First-principles data

Formula; Symmetry; System; Functional; E_form of the lowest-energy stoichiometric antisite pair [eV]
orthorhombic perovskite ZrCaS3; -; -; r2SCAN+rVV10; 1.22
SnBeP2; I-42d, #122; -; r2SCAN+rVV10; 1.11
Mn4FeGa; Cmmm; elements: metals; r2SCAN; 0.12
AlZn2AgSe4; I-42m, #121; -; r2SCAN+rVV10; 0.33
HgCsTe; Immm, #71; -; r2SCAN; 1.30
SrAuAl4Ge2; R-3m; -; r2SCAN; 1.89
Ga2InN3; Cmc21, #36; -; r2SCAN; 0.51
AlNb; Cmmm, #65; -; r2SCAN; 0.99
MgLu2Se4; Fd-3m, #227; -; r2SCAN; 1.14
Fe2Zr2Ge2C; C2/m, #12; -; r2SCAN; 2.72
BiPtMg; F-43m, #216; -; r2SCAN; 1.33
AlInAg2Te4; I-4, #82; -; r2SCAN+rVV10; 0.06
Ir2Si; Pnma, #62; -; r2SCAN; 2.53
Ga2ZnGeN4; I-42m, #121; -; r2SCAN; 0.42
Zr2Si; P-62m, #189; -; r2SCAN; 3.43
Be2MgTe3; Cmc21, #36; elements: metals; r2SCAN+rVV10; 0.45